Relaxed structures from a DFT study of Au on Al's site at the Al core of the 90° Shockley partial in AlSb (F-43m)

They can include metastable forms and reference structures, such as a clean host or a free molecule. Learned potentials proposed many of the starting structures, and made any amorphous part.

The defect in the dipole's cell (Al287AuSb288), relaxed in r2SCAN:
576
Lattice="21.3824 -21.4636 0.0156 23.9224 21.4636 -0.0279 0 0 17.4789" pbc="T T T"
Sb 22.232 -18.335 0.015
Al 24.728 -17.423 0.015
Sb 17.069 -14.741 0.016
Sb 24.627 -14.749 0.009
Al 19.599 -13.846 0.016
Sb 19.567 -11.166 0.013
Sb 11.965 -11.148 0.034
Al 22.094 -10.276 0.008
Sb 22.135 -7.598 0.008
Sb 29.628 -7.627 -0.002
Al 32.137 -6.763 0.021
Al 17.109 -6.687 0.005
Al 24.658 -6.699 0.003
Al 9.463 -6.509 0.049
Sb 32.196 -4.084 0.022
Sb 24.793 -4.019 0.001
Al 4.16 -3.105 0.025
Al 19.807 -3.128 -0.001
Al 27.318 -3.114 -0.006
Al 1.212 0.457 0.028
Al 8.609 0.46 0.025
Sb 23.036 3.131 -0.005
Sb 38.581 3.094 0.018
Al 41.106 4.044 -0.005
Al 18.112 4.054 -0.003
Al 25.573 4.052 -0.002
Sb 18.193 6.712 0.004
Sb 25.703 6.731 0.002
Sb 33.33 6.669 0.042
Al 20.695 7.603 0
Al 28.24 7.634 0.011
Al 35.873 7.603 0.009
Sb 13.214 10.228 -0.015
Sb 20.724 10.272 0.007
Sb 28.296 10.324 0.009
Al 15.717 11.102 0.028
Al 23.228 11.184 0
Al 30.834 11.249 0.026
Sb 23.189 13.861 -0.002
Sb 30.839 13.96 0.014
Al 18.182 14.663 -0.006
Al 25.699 14.766 -0.001
Sb 25.571 17.441 -0.011
Al 20.539 18.312 -0.013
Sb 9.255 -3.764 0.1
Sb 3.762 -0.44 0.093
Al 33.303 3.963 0.093
Sb 15.692 13.763 0.075
Al 34.715 -3.283 0.216
Al 15.081 0.606 0.253
Sb 35.243 -0.671 0.737
Al 12.708 0.494 1.352
Sb 37.887 -0.667 1.937
Sb 13.333 -3.987 2.038
Sb 11.904 3.052 2.038
Sb 31.345 -0.5 2.129
Al 26.478 0.469 2.105
Al 7.047 4.082 2.145
Al 14.352 4.075 2.139
Al 9.475 7.613 2.117
Sb 18.477 -18.32 2.198
Al 20.991 -17.416 2.201
Sb 20.868 -14.744 2.197
Sb 28.358 -14.722 2.167
Al 15.756 -13.88 2.202
Al 23.381 -13.85 2.194
Sb 15.755 -11.18 2.197
Sb 23.346 -11.177 2.189
Sb 30.832 -11.196 2.164
Al 33.349 -10.375 2.18
Al 18.297 -10.277 2.201
Al 25.855 -10.276 2.188
Al 10.697 -10.202 2.218
Sb 33.34 -7.725 2.186
Sb 18.345 -7.59 2.206
Sb 25.888 -7.604 2.186
Sb 10.731 -7.486 2.222
Al 20.886 -6.702 2.195
Al 28.401 -6.728 2.18
Al 13.313 -6.645 2.18
Sb 5.454 -3.975 2.234
Sb 21.026 -4.022 2.197
Sb 28.501 -4.049 2.178
Al 38.257 -3.31 2.193
Al 31.009 -3.179 2.201
Al 15.949 -3.117 2.152
Al 23.566 -3.111 2.182
Sb 16.526 -0.477 2.223
Sb 23.919 -0.443 2.162
Al 19.023 0.43 2.202
Al 42.781 0.477 2.157
Sb 4.585 3.13 2.183
Sb 19.293 3.105 2.182
Sb 26.841 3.135 2.17
Al 37.178 3.907 2.199
Al 21.803 4.022 2.183
Al 29.417 4.011 2.181
Sb 37.132 6.628 2.186
Sb 14.431 6.73 2.178
Sb 21.928 6.698 2.184
Sb 29.509 6.702 2.188
Al 16.945 7.571 2.188
Al 24.441 7.617 2.186
Al 32.062 7.585 2.234
Sb 16.965 10.233 2.207
Sb 24.488 10.296 2.186
Sb 32.097 10.296 2.208
Al 19.462 11.142 2.191
Al 27.01 11.206 2.19
Sb 19.426 13.814 2.192
Sb 26.988 13.887 2.185
Al 21.916 14.735 2.184
Al 29.514 14.81 2.198
Sb 21.791 17.41 2.173
Al 24.278 18.33 2.173
Sb 23.916 21.002 2.175
Al 35.833 -6.869 2.3
Al 7.96 -2.989 2.318
Al 5.077 0.48 2.253
Sb 34.533 3.044 2.327
Sb 35.795 -4.216 2.428
Sb 7.677 -0.322 2.4
Al 33.79 0.461 2.66
Sb 12.785 -0.466 3.919
Al 38.894 0.459 4.24
Al 10.739 4.084 4.249
Al 12.182 -3.069 4.256
Sb 27.596 -0.455 4.329
Sb 41.478 -0.462 4.279
Al 30.099 0.465 4.258
Sb 15.551 3.091 4.308
Al 41.099 4.034 4.347
Sb 10.724 6.746 4.284
Sb 22.243 -18.33 4.385
Al 24.741 -17.425 4.389
Sb 17.065 -14.753 4.382
Sb 24.624 -14.756 4.378
Al 19.596 -13.857 4.381
Al 27.124 -13.864 4.369
Sb 11.961 -11.17 4.396
Sb 19.57 -11.179 4.379
Sb 27.079 -11.198 4.368
Al 14.503 -10.252 4.391
Al 22.096 -10.285 4.375
Al 29.585 -10.338 4.354
Sb 29.581 -7.682 4.364
Sb 14.54 -7.559 4.391
Sb 22.14 -7.608 4.372
Al 32.1 -6.901 4.371
Al 17.091 -6.668 4.396
Al 24.658 -6.702 4.368
Al 9.455 -6.528 4.408
Sb 32.095 -4.264 4.361
Sb 39.478 -4.109 4.407
Sb 17.182 -3.981 4.387
Sb 24.788 -4.027 4.362
Sb 9.477 -3.799 4.416
Al 4.12 -3.121 4.407
Al 19.769 -3.114 4.377
Al 27.309 -3.129 4.36
Sb 3.759 -0.452 4.377
Sb 20.151 -0.451 4.435
Al 15.275 0.405 4.389
Al 1.236 0.467 4.359
Al 22.708 0.455 4.38
Sb 23.043 3.123 4.364
Sb 30.665 3.1 4.393
Sb 38.554 3.12 4.365
Sb 8.231 3.269 4.359
Al 18.052 3.996 4.357
Al 25.58 4.037 4.357
Sb 18.167 6.67 4.371
Sb 25.705 6.719 4.365
Sb 33.321 6.652 4.446
Al 13.214 7.62 4.357
Al 20.673 7.576 4.366
Al 28.24 7.623 4.369
Al 35.87 7.58 4.379
Sb 20.712 10.249 4.37
Sb 13.21 10.27 4.367
Sb 28.294 10.314 4.371
Al 15.727 11.093 4.399
Al 23.215 11.169 4.371
Al 30.83 11.238 4.385
Sb 15.712 13.744 4.445
Sb 23.179 13.846 4.368
Sb 30.841 13.943 4.377
Al 18.183 14.684 4.387
Al 25.687 14.751 4.368
Sb 25.543 17.424 4.365
Al 20.539 18.333 4.351
Al 33.287 3.945 4.512
Al 34.514 -3.308 4.605
Al 8.812 0.68 4.678
Sb 34.011 -0.684 5.142
Al 11.182 0.629 5.743
Sb 31.354 -0.671 6.31
Sb 11.913 3.141 6.421
Sb 30.836 -11.198 6.536
Sb 21.038 -4.03 6.546
Al 30.964 -3.305 6.535
Al 23.578 -3.117 6.549
Sb 37.894 -0.511 6.477
Al 26.46 0.483 6.536
Al 42.761 0.463 6.468
Sb 19.271 3.102 6.547
Al 14.403 4.023 6.502
Al 21.793 4.011 6.544
Sb 14.437 6.692 6.525
Al 9.485 7.604 6.487
Al 24.437 7.601 6.549
Sb 21.793 17.422 6.541
Al 24.281 18.34 6.548
Sb 23.936 21.016 6.51
Sb 18.452 -18.332 6.564
Al 20.973 -17.431 6.568
Sb 20.858 -14.756 6.569
Sb 28.359 -14.714 6.569
Al 23.374 -13.863 6.565
Al 15.8 -13.847 6.574
Sb 15.781 -11.166 6.569
Sb 23.336 -11.189 6.562
Al 18.317 -10.273 6.565
Al 25.845 -10.292 6.551
Al 33.344 -10.344 6.569
Al 10.699 -10.225 6.584
Sb 33.337 -7.692 6.582
Sb 18.366 -7.595 6.562
Sb 25.87 -7.623 6.554
Sb 10.712 -7.515 6.587
Al 35.841 -6.859 6.639
Al 28.384 -6.768 6.553
Al 20.903 -6.704 6.558
Al 13.27 -6.606 6.57
Sb 28.454 -4.102 6.551
Sb 5.462 -4.021 6.57
Sb 13.319 -3.902 6.556
Al 38.218 -3.194 6.569
Al 7.981 -3.061 6.58
Al 15.935 -3.054 6.592
Sb 23.937 -0.453 6.555
Sb 7.369 -0.44 6.632
Al 18.836 0.443 6.607
Al 4.882 0.456 6.599
Sb 4.593 3.132 6.558
Sb 26.82 3.146 6.552
Al 29.38 4.039 6.553
Al 37.271 4.026 6.586
Al 7.061 4.092 6.571
Sb 21.92 6.69 6.551
Sb 29.493 6.72 6.563
Sb 37.188 6.712 6.564
Al 16.941 7.567 6.557
Al 32.043 7.607 6.603
Sb 16.967 10.23 6.582
Sb 24.48 10.28 6.554
Sb 32.087 10.305 6.577
Al 19.468 11.128 6.556
Al 27.001 11.181 6.556
Sb 19.44 13.794 6.556
Sb 26.968 13.861 6.552
Al 21.921 14.743 6.551
Al 29.491 14.767 6.556
Sb 35.806 -4.204 6.719
Sb 16.229 -0.381 6.745
Sb 34.735 3.092 6.704
Al 35.466 0.504 7.026
Sb 11.141 -0.444 8.264
Al 11.802 -3.036 8.636
Al 30.361 0.461 8.613
Al 39.141 0.452 8.61
Al 10.75 4.089 8.618
Sb 24.631 -14.754 8.748
Al 27.119 -13.813 8.739
Sb 27.093 -11.152 8.739
Al 22.096 -10.278 8.747
Al 29.612 -10.301 8.726
Sb 14.551 -7.569 8.731
Sb 22.141 -7.601 8.747
Sb 29.63 -7.63 8.739
Al 17.107 -6.693 8.745
Al 24.663 -6.7 8.742
Sb 39.47 -4.135 8.727
Sb 17.242 -4.018 8.726
Sb 24.799 -4.02 8.734
Al 19.806 -3.129 8.733
Al 27.323 -3.116 8.731
Sb 20.173 -0.467 8.726
Sb 27.771 -0.452 8.656
Sb 41.642 -0.469 8.689
Al 22.697 0.46 8.717
Sb 8.301 3.122 8.716
Sb 23.03 3.126 8.734
Sb 30.698 3.12 8.712
Sb 15.639 3.254 8.722
Al 25.566 4.041 8.736
Al 41.103 4.04 8.738
Al 18.13 4.076 8.735
Sb 10.716 6.742 8.671
Sb 18.205 6.731 8.743
Sb 25.689 6.717 8.742
Al 13.222 7.589 8.709
Al 20.705 7.613 8.739
Sb 13.217 10.241 8.722
Sb 20.728 10.279 8.746
Sb 28.268 10.289 8.748
Al 23.231 11.187 8.74
Sb 23.188 13.863 8.738
Al 18.184 14.666 8.733
Al 25.698 14.763 8.739
Sb 25.577 17.439 8.73
Al 20.537 18.313 8.728
Sb 22.236 -18.336 8.753
Al 24.735 -17.43 8.752
Sb 17.069 -14.746 8.764
Al 19.599 -13.85 8.756
Sb 11.96 -11.16 8.776
Sb 19.57 -11.172 8.754
Al 14.504 -10.259 8.751
Al 32.139 -6.764 8.761
Al 9.377 -6.661 8.776
Sb 32.196 -4.084 8.762
Sb 9.278 -3.984 8.781
Al 4.17 -3.117 8.767
Sb 3.76 -0.452 8.821
Al 8.655 0.433 8.775
Al 1.212 0.456 8.762
Sb 38.577 3.095 8.759
Al 33.301 3.959 8.834
Sb 33.327 6.663 8.782
Al 28.225 7.608 8.75
Al 35.871 7.594 8.751
Al 15.72 11.109 8.766
Al 30.8 11.187 8.765
Sb 15.694 13.77 8.814
Sb 30.774 13.872 8.751
Al 34.715 -3.283 8.956
Al 15.108 0.662 9.025
Sb 35.242 -0.67 9.478
Al 12.74 0.651 10.09
Sb 37.886 -0.666 10.678
Sb 13.34 -3.885 10.765
Al 26.481 0.469 10.843
Sb 11.942 3.151 10.783
Sb 18.478 -18.322 10.938
Al 20.991 -17.417 10.938
Sb 20.87 -14.746 10.936
Sb 28.361 -14.72 10.903
Al 15.754 -13.878 10.947
Al 23.383 -13.851 10.929
Sb 15.753 -11.175 10.946
Sb 23.348 -11.177 10.928
Sb 30.835 -11.201 10.909
Al 33.351 -10.374 10.921
Al 18.298 -10.279 10.939
Al 25.856 -10.275 10.927
Sb 33.34 -7.724 10.927
Sb 18.349 -7.594 10.941
Sb 25.89 -7.603 10.926
Al 20.891 -6.703 10.931
Al 28.404 -6.729 10.92
Al 13.278 -6.587 10.878
Sb 21.043 -4.023 10.922
Sb 28.502 -4.049 10.918
Al 38.255 -3.31 10.934
Al 31.01 -3.179 10.942
Al 15.99 -3.071 10.89
Al 23.579 -3.111 10.914
Sb 31.345 -0.5 10.87
Sb 23.924 -0.443 10.898
Al 19.051 0.441 10.946
Al 42.78 0.476 10.895
Sb 4.595 3.121 10.917
Sb 19.3 3.115 10.922
Sb 26.841 3.135 10.91
Al 37.177 3.91 10.943
Al 21.808 4.027 10.924
Al 29.417 4.01 10.922
Al 7.054 4.085 10.864
Al 14.385 4.138 10.879
Sb 37.13 6.631 10.932
Sb 21.929 6.702 10.925
Sb 29.508 6.699 10.929
Sb 14.453 6.78 10.918
Al 9.482 7.606 10.862
Al 16.965 7.598 10.928
Al 24.442 7.617 10.928
Sb 16.976 10.255 10.947
Sb 24.486 10.295 10.928
Al 19.472 11.154 10.932
Al 27.007 11.2 10.932
Sb 19.43 13.823 10.933
Sb 26.982 13.881 10.928
Al 21.921 14.739 10.925
Al 29.507 14.794 10.939
Sb 21.794 17.413 10.912
Al 24.282 18.33 10.91
Sb 23.914 21 10.908
Al 10.7 -10.21 10.967
Sb 10.716 -7.497 10.962
Al 35.833 -6.869 11.041
Sb 5.493 -3.988 10.962
Al 8.027 -3.044 11.009
Sb 16.557 -0.448 10.971
Al 5.073 0.464 10.975
Al 32.063 7.581 10.977
Sb 32.096 10.289 10.951
Sb 7.665 -0.374 11.105
Sb 34.531 3.046 11.07
Sb 35.793 -4.215 11.169
Al 33.79 0.462 11.402
Sb 12.792 -0.408 12.615
Al 12.222 -3.004 13.036
Sb 41.479 -0.462 13.019
Al 30.1 0.468 12.999
Al 38.895 0.459 12.98
Sb 15.556 3.108 13.043
Al 10.735 4.068 13.003
Sb 10.728 6.733 13.039
Sb 22.242 -18.331 13.12
Al 24.739 -17.424 13.115
Sb 17.066 -14.752 13.122
Sb 24.624 -14.755 13.114
Al 19.598 -13.856 13.119
Al 27.124 -13.862 13.104
Sb 11.964 -11.15 13.149
Sb 19.571 -11.178 13.117
Sb 27.079 -11.197 13.107
Al 22.096 -10.284 13.112
Al 29.587 -10.34 13.096
Al 14.495 -10.203 13.12
Sb 29.582 -7.684 13.106
Sb 22.141 -7.607 13.111
Sb 14.522 -7.49 13.106
Al 32.1 -6.902 13.113
Al 17.094 -6.655 13.12
Al 24.659 -6.701 13.108
Sb 32.094 -4.264 13.103
Sb 39.478 -4.109 13.147
Sb 17.232 -3.974 13.097
Sb 24.789 -4.025 13.102
Al 4.138 -3.123 13.129
Al 19.804 -3.108 13.101
Al 27.309 -3.127 13.099
Sb 3.751 -0.456 13.101
Sb 27.597 -0.452 13.069
Al 15.282 0.425 13.128
Al 1.231 0.465 13.091
Al 22.725 0.46 13.12
Sb 23.05 3.129 13.105
Sb 30.667 3.104 13.135
Sb 38.556 3.12 13.106
Sb 8.22 3.271 13.083
Al 18.058 4.004 13.099
Al 25.585 4.042 13.098
Al 41.1 4.034 13.087
Sb 18.172 6.677 13.111
Sb 25.709 6.724 13.106
Al 13.216 7.621 13.101
Al 20.677 7.581 13.109
Al 28.245 7.629 13.109
Al 35.872 7.595 13.126
Sb 13.209 10.271 13.111
Sb 20.715 10.253 13.111
Sb 28.3 10.321 13.112
Al 15.727 11.094 13.141
Al 23.218 11.172 13.114
Al 30.836 11.248 13.126
Sb 23.182 13.848 13.111
Sb 30.852 13.955 13.118
Al 18.183 14.684 13.128
Al 25.691 14.752 13.111
Sb 25.556 17.426 13.098
Al 20.54 18.333 13.09
Al 9.466 -6.503 13.153
Sb 9.507 -3.772 13.168
Sb 20.174 -0.445 13.176
Sb 33.325 6.661 13.191
Sb 15.712 13.744 13.186
Al 34.512 -3.308 13.347
Al 33.289 3.951 13.255
Al 8.747 0.672 13.366
Sb 34.01 -0.684 13.883
Al 11.116 0.605 14.383
Sb 31.353 -0.671 15.051
Sb 37.895 -0.512 15.216
Al 42.764 0.462 15.208
Sb 11.898 3.087 15.19
Al 14.393 3.997 15.246
Al 9.483 7.597 15.232
Sb 18.454 -18.332 15.302
Al 20.975 -17.43 15.305
Sb 20.858 -14.755 15.307
Sb 28.354 -14.712 15.306
Al 23.373 -13.862 15.302
Al 15.799 -13.832 15.306
Sb 23.335 -11.187 15.301
Sb 30.836 -11.204 15.28
Sb 15.777 -11.145 15.292
Al 18.317 -10.264 15.3
Al 25.844 -10.291 15.29
Al 33.343 -10.348 15.313
Al 10.71 -10.173 15.335
Sb 33.336 -7.695 15.324
Sb 18.362 -7.587 15.294
Sb 25.868 -7.622 15.295
Sb 10.744 -7.444 15.337
Al 28.382 -6.766 15.292
Al 20.9 -6.7 15.295
Al 13.298 -6.502 15.313
Sb 28.45 -4.099 15.293
Sb 5.461 -4.005 15.309
Sb 21.042 -4.026 15.287
Sb 13.405 -3.794 15.304
Al 30.961 -3.304 15.276
Al 38.217 -3.195 15.309
Al 15.996 -3.055 15.294
Al 23.58 -3.115 15.29
Al 7.971 -3.014 15.313
Sb 23.943 -0.45 15.299
Al 4.843 0.469 15.33
Al 18.853 0.451 15.343
Al 26.464 0.488 15.278
Sb 4.575 3.141 15.293
Sb 19.277 3.109 15.287
Sb 26.826 3.152 15.293
Al 21.798 4.016 15.285
Al 29.385 4.049 15.294
Al 37.274 4.029 15.326
Al 7.044 4.094 15.295
Sb 14.427 6.672 15.268
Sb 21.925 6.695 15.293
Sb 29.502 6.733 15.303
Sb 37.191 6.716 15.304
Al 16.934 7.555 15.298
Al 24.442 7.607 15.291
Al 32.051 7.629 15.346
Sb 16.962 10.22 15.323
Sb 24.487 10.286 15.296
Sb 32.102 10.334 15.32
Al 19.464 11.123 15.297
Al 27.01 11.192 15.298
Sb 19.438 13.79 15.297
Sb 26.982 13.871 15.295
Al 21.919 14.742 15.291
Al 29.507 14.787 15.298
Sb 21.796 17.422 15.278
Al 24.285 18.34 15.28
Sb 23.941 21.017 15.25
Al 35.84 -6.861 15.38
Sb 7.325 -0.41 15.351
Sb 34.738 3.094 15.444
Sb 35.806 -4.206 15.459
Sb 16.258 -0.384 15.466
Al 35.467 0.505 15.765
Sb 11.047 -0.501 16.882
Al 39.144 0.45 17.348
Au 11.861 -3.031 17.433
Sb 27.771 -0.451 17.398
Sb 41.646 -0.47 17.429
Al 30.361 0.463 17.353
Al 10.739 4.064 17.374
Sb 10.713 6.723 17.416
Al 27.116 -13.816 17.48
Sb 27.091 -11.153 17.479
Al 29.608 -10.297 17.463
Al 14.51 -10.245 17.481
Sb 14.554 -7.556 17.46
Sb 39.471 -4.137 17.466
Sb 17.248 -4.014 17.467
Sb 20.174 -0.465 17.468
Al 22.698 0.464 17.459
Sb 8.275 3.142 17.452
Sb 30.7 3.123 17.451
Sb 15.62 3.208 17.463
Al 13.218 7.574 17.451
